Simulation summary

| compound | symmetry | functional | result |
|---|---|---|---|
| thallium indium disulfide-II | - | PBEsol | mass density 6.79 g/cm³ |
| Zn2Mo (10-12) | P6_3/mmc | PBEsol | surface formation energy 2.1 J m-2 |